Simulation summary

* strontium copper germanide SrCuGe (space group P6₃/mmc, No. 194), biaxial ε∥ = -0.8%, (112̄0) plane: GGA-PBEsol lowest optical phonon frequency at Γ (imaginary shown as negative) 70.04 cm⁻¹
* RuIr5 (space group Cmmm): r²SCAN mean density of states in a window of roughly ±0.2 eV centred on EF 0.833 states/eV per atom
* AlB₃P₃As (space group Pm, No. 6): r²SCAN unit-cell parameter a 5.680 angstrom, b-axis lattice constant 3.383 angstrom, c lattice constant 5.962 angstrom, D_calc 3.294 g/cc, mean distance to the closest neighbouring atom 2.038 angstrom, β (conventional cell) 90.30 °
* Al₃BP₃As (space group Pmm2, No. 25), biaxial ε∥ = -0.75%, (001) plane: DD-RSH-CAM computed direct band gap 1.593 eV
* cesium silver bromide CsAgBr₂ (space group R3̄m, No. 166): r²SCAN formation energy from the elements -1.26 eV per atom
* Bi₃SbSe₂Te₄ (space group R3m, No. 160), [11̄00] axis strained uniaxially by -1.5%: rVV10 (remark: without LO-TO splitting) maximum zone-center phonon frequency (no LO-TO splitting) 161 cm⁻¹
* intermetallic ZnAu₂Al (space group P4/mmm, No. 123): PET-OMat-S (machine-learned potential) (remark: doubtful: it relaxed to a cell whose proportions differ from the given one's by over 8%) lowest optical phonon frequency at Γ (imaginary shown as negative) 40.80 cm⁻¹
* beryllium silver vanadium oxide BeAgVO₄ (space group I4̄, No. 82): GGA-PBEsol shear modulus (VRH average) 29.24 GPa, Hill-averaged Young's modulus 78.10 GPa, C11 126.1 GPa, C12 59.87 GPa, C13 60.02 GPa
* strontium tin zinc antimonide SrSnZnSb₂ (space group Cmc2₁, No. 36): HSE03 volume 29.8 Å^3/atom
* Ca2SSe (space group P4/mmm), +1.5% biaxial strain in the (001) plane, other dimensions held: GGA-PBEsol computed direct band gap 2.068 eV
* LaY2LuO6 (space group P3m1), -1.5% biaxial strain in the (0001) plane: r²SCAN (remark: without LO-TO splitting) maximum zone-center phonon frequency (no LO-TO splitting) 550 cm⁻¹
* Ba₂Au₂CoO₂Se₂ (space group I4/mmm, No. 139): GGA-PBEsol mean density of states in a window of roughly ±0.2 eV centred on EF 0.479 states/eV per atom, spin polarization near EF -75.37 %, largest on-site spin moment 1.996 μ_B